[r2SCAN] film of Ti3SiC2 on AlAs (001): areal energy density of the interface = -0.580 J/m²
[r2SCAN] Mo3Ge on Ge(110): areal energy density of the interface = 1.35 J/m²
[r2SCAN] film of TiN on AlSb (001): areal energy density of the interface = 1.56 J/m²
[r2SCAN] film of ScSi on InP (100): areal energy density of the interface = -1.20 J/m²
[r2SCAN] film of TiN on InP (100): areal energy density of the interface = 1.42 J/m²
[r2SCAN] film of TiN on InGaP2 (110): areal energy density of the interface = 1.60 J/m²
[r2SCAN] film of Ru on Si (111): areal energy density of the interface = -0.343 J/m²
[r2SCAN] film of Sb on ZnSe (001): areal energy density of the interface = 0.687 J/m²